DFT results

Task: estimate the r2SCAN+SOC result for Ta2Mo4C3N3 [P3m1].
Answer: density of states N(E) averaged over approximately EF ± 0.4 eV 0.367 states/eV per atom

Task: estimate the HSE06 hybrid DFT result for intermetallic YPdAuAg [F222].
Answer: density of states N(E) averaged over approximately EF ± 0.4 eV 0.365 states/eV per atom

Q: What does GGA-PBEsol give for intermetallic Sc₈Zr₂ZnIn [I4/mmm]?
A: The density of states N(E) averaged over approximately EF ± 0.4 eV is 1.298 states/eV per atom, the Voigt–Reuss–Hill shear modulus is 37.51 GPa, the isotropic Young's modulus in the Voigt–Reuss–Hill (VRH) scheme is 95.00 GPa, the elastic stiffness c11 is 98.93 GPa, the elastic stiffness c12 is 43.31 GPa and the elastic stiffness c13 is 57.92 GPa.

Q: What does GGA-PBEsol give for In₂BiO₂ (indium bismuth oxide) [Fmmm]?
A: The density of states N(E) averaged over approximately EF ± 0.4 eV is 0.317 states/eV per atom and the frequency of the highest optical mode at Γ in the computed cell is 586.6 1/cm.

Task: estimate the r2SCAN+D3(BJ) result for ordered V₂Se₀.₂₅S₀.₇₅ [I4mm].
Answer: density of states N(E) averaged over approximately EF ± 0.4 eV 0.696 states/eV per atom, frequency of the highest optical mode at Γ in the computed cell 387.8 1/cm and energy of mixing ΔE_mix (reference states: V₂S and V₂Se, both in space group P4/nmm) 1.574 meV/atom

Q: What does GGA-PBEsol give for intermetallic Ta₂TiNi₆Al₃ [Immm]?
A: The density of states N(E) averaged over approximately EF ± 0.4 eV is 0.699 states/eV per atom, the frequency of the highest optical mode at Γ in the computed cell is 325.8 1/cm and the energy of mixing ΔE_mix (reference states: TiNi₂Al and TaNi₂Al, both in space group Fm3̄m) is 0.003 meV/atom.

Q: What does GGA-PBEsol give for SrZn2 [Cmmm] (remark: doubtful: the cell's symmetry or starting geometry may have kept it from a lower structure)?
A: The density of states N(E) averaged over approximately EF ± 0.4 eV is 0.698 states/eV per atom, the unscreened plasma energy averaged over polarisation directions is 5.946 eV and the orientation-averaged ρλ product is 10.12 10⁻¹⁶ Ω m².

Task: estimate the HSEsol result for intermetallic Mo₃Ir [Pm3̄n].
Answer: density of states N(E) averaged over approximately EF ± 0.4 eV 0.840 states/eV per atom

Q: What does GGA-PBEsol give for intermetallic Ba₄Ca₄Ga₃Sn [P1]?
A: The density of states N(E) averaged over approximately EF ± 0.4 eV is 0.741 states/eV per atom, the Voigt–Reuss–Hill shear modulus is 12.62 GPa, the isotropic Young's modulus in the Voigt–Reuss–Hill (VRH) scheme is 31.68 GPa, the frequency of the highest optical mode at Γ in the computed cell is 177.0 1/cm, the energy of mixing ΔE_mix (reference states: BaCaGa and BaCaSn, both in space group C2/m) is -2.685 meV/atom and the VRH Poisson's ratio is 0.255.

Q: What does HSE06 hybrid DFT give for intermetallic SrNi₂Al₉ [P6/mmm]?
A: The density of states N(E) averaged over approximately EF ± 0.4 eV is 0.273 states/eV per atom.

Task: estimate the HSE06+D3(BJ) result for Nb₃WS₈ (niobium tungsten sulfide) [C2/m].
Answer: density of states N(E) averaged over approximately EF ± 0.4 eV 0.389 states/eV per atom

Q: What does rVV10 give for SnW₃S₇Se [P3m1]?
A: The density of states N(E) averaged over approximately EF ± 0.4 eV is 0.083 states/eV per atom, the Voigt–Reuss–Hill shear modulus is 21.85 GPa, the isotropic Young's modulus in the Voigt–Reuss–Hill (VRH) scheme is 57.82 GPa, the elastic stiffness c11 is 189.2 GPa, the elastic stiffness c12 is 53.76 GPa and the elastic stiffness c13 is 12.72 GPa.

Q: What does r2SCAN meta-GGA give for FeN (iron nitride) [I4/mmm]?
A: The density of states N(E) averaged over approximately EF ± 0.4 eV is 0.752 states/eV per atom, the frequency of the highest optical mode at Γ in the computed cell is 507.2 1/cm and the largest local spin magnetic moment μ_spin is 3.233 μB.

Q: What does vdW-DF2 give for Mg3CdGe8 [R-3m]?
A: The density of states N(E) averaged over approximately EF ± 0.4 eV is 0.284 states/eV per atom.

Task: estimate the GGA-PBEsol result for CuS (copper sulfide) [P4₂/mmc].
Answer: density of states N(E) averaged over approximately EF ± 0.4 eV 0.388 states/eV per atom and frequency of the highest optical mode at Γ in the computed cell 350.2 1/cm

Task: estimate the vdW-DF3-opt1 result for Zr₃Hf₂NbN₆ (zirconium hafnium niobium nitride) [P3m1] (in the Zr₃Ti₂NbN₆ lattice).
Answer: density of states N(E) averaged over approximately EF ± 0.4 eV 0.322 states/eV per atom

Q: What does r2SCAN meta-GGA give for Sc2Mn2NiRh3 [Fmmm]?
A: The density of states N(E) averaged over approximately EF ± 0.4 eV is 0.318 states/eV per atom, the spin polarization near EF is 15.75 %, the frequency of the highest optical mode at Γ in the computed cell is 291.1 1/cm, the largest local spin magnetic moment μ_spin is 4.051 μB and the energy of mixing ΔE_mix (reference states: ScMnRh₂ and ScMnNi₂, both in space group P4/mmm) is -18.18 meV/atom.

Task: estimate the GGA-PBEsol result for ordered LaZn₀.₅Hg₀.₅HfAs₃ [Pm].
Answer: density of states N(E) averaged over approximately EF ± 0.4 eV 0.170 states/eV per atom, Voigt–Reuss–Hill shear modulus 40.75 GPa, isotropic Young's modulus in the Voigt–Reuss–Hill (VRH) scheme 102.6 GPa, frequency of the highest optical mode at Γ in the computed cell 223.6 1/cm, VRH Poisson's ratio 0.259 and polycrystalline longitudinal elastic wave velocity vl 3.868 km/s

Task: estimate the rVV10 result for ordered TaWS₃.₅Se₀.₅ [P3m1].
Answer: density of states N(E) averaged over approximately EF ± 0.4 eV 0.465 states/eV per atom, Voigt–Reuss–Hill shear modulus 32.85 GPa, isotropic Young's modulus in the Voigt–Reuss–Hill (VRH) scheme 80.91 GPa, elastic stiffness c11 163.3 GPa, elastic stiffness c12 23.49 GPa and elastic stiffness c13 20.44 GPa

Q: What does WC give for ordered Hf₀.₅Ti₀.₅Al [Cmmm]?
A: The density of states N(E) averaged over approximately EF ± 0.4 eV is 0.823 states/eV per atom.

Task: estimate the GGA-PBEsol result for La2Cr4Si3GeC2 [I4mm].
Answer: density of states N(E) averaged over approximately EF ± 0.4 eV 0.728 states/eV per atom, spin polarization near EF 4.56 %, Voigt–Reuss–Hill shear modulus 121.5 GPa, isotropic Young's modulus in the Voigt–Reuss–Hill (VRH) scheme 290.8 GPa, largest local spin magnetic moment μ_spin 0.256 μB and VRH Poisson's ratio 0.196

Q: What does HSE06 hybrid DFT give for intermetallic PtCu₂Al [P4/mmm]?
A: The density of states N(E) averaged over approximately EF ± 0.4 eV is 0.282 states/eV per atom.

Q: What does r2SCAN meta-GGA give for Ti₂PbO₂ (titanium lead oxide) [I4/mmm]?
A: The density of states N(E) averaged over approximately EF ± 0.4 eV is 0.649 states/eV per atom, the spin polarization near EF is 69.57 %, the frequency of the highest optical mode at Γ in the computed cell is 607.1 1/cm and the largest local spin magnetic moment μ_spin is 0.560 μB.

Task: estimate the HSE06 hybrid DFT result for intermetallic ScGa [P2₁/m].
Answer: density of states N(E) averaged over approximately EF ± 0.4 eV 0.547 states/eV per atom

Q: What does GGA-PBEsol give for ZrMn₂B₄ (zirconium manganese boride) [Imm2] (remark: doubtful: it relaxed to a cell whose proportions differ from the given one's by over 8%)?
A: The density of states N(E) averaged over approximately EF ± 0.4 eV is 0.539 states/eV per atom, the spin polarization near EF is 17.79 %, the Voigt–Reuss–Hill shear modulus is 106.4 GPa, the isotropic Young's modulus in the Voigt–Reuss–Hill (VRH) scheme is 275.3 GPa, the frequency of the highest optical mode at Γ in the computed cell is 1047 1/cm and the largest local spin magnetic moment μ_spin is 1.392 μB.

Task: estimate the rVV10 result for AgInSe₂ (silver indium selenide) [C2/m].
Answer: density of states N(E) averaged over approximately EF ± 0.4 eV 0.203 states/eV per atom

Task: estimate the HSE06 hybrid DFT result for MoIr [P4/mmm].
Answer: density of states N(E) averaged over approximately EF ± 0.4 eV 0.400 states/eV per atom

Task: estimate the r2SCAN meta-GGA result for Ba2Ca8ZnCd [I4/mmm].
Answer: density of states N(E) averaged over approximately EF ± 0.4 eV 1.072 states/eV per atom, frequency of the highest optical mode at Γ in the computed cell 170.4 1/cm and energy of mixing ΔE_mix (reference states: BaCa₄Zn and BaCa₄Cd, both in space group P4/mmm) 2.777 meV/atom

Q: What does GGA-PBEsol give for intermetallic MoTaNbAl₉ [Fmm2]?
A: The density of states N(E) averaged over approximately EF ± 0.4 eV is 0.331 states/eV per atom, the Voigt–Reuss–Hill shear modulus is 99.62 GPa, the isotropic Young's modulus in the Voigt–Reuss–Hill (VRH) scheme is 241.4 GPa, the VRH Poisson's ratio is 0.212, the polycrystalline longitudinal elastic wave velocity vl is 7.022 km/s and the transverse sound velocity vt of the polycrystalline aggregate is 4.247 km/s.

Task: estimate the vdW-DF result for Ga₂AlZn₃Y₃La₃ [Imm2].
Answer: density of states N(E) averaged over approximately EF ± 0.4 eV 0.803 states/eV per atom

Task: estimate the HSE06 hybrid DFT result for intermetallic NbIr₂ [I4₁/amd].
Answer: density of states N(E) averaged over approximately EF ± 0.4 eV 0.960 states/eV per atom

Q: What does GGA-PBEsol give for Sr₃Fe₂PbO₉ (strontium iron lead oxide) [P3̄m1] (remark: doubtful: it relaxed to a cell whose proportions differ from the given one's by over 8%)?
A: The density of states N(E) averaged over approximately EF ± 0.4 eV is 0.276 states/eV per atom, the spin polarization near EF is -53.44 %, the Voigt–Reuss–Hill shear modulus is 55.80 GPa, the isotropic Young's modulus in the Voigt–Reuss–Hill (VRH) scheme is 135.1 GPa, the elastic stiffness c11 is 208.7 GPa and the elastic stiffness c12 is 68.69 GPa.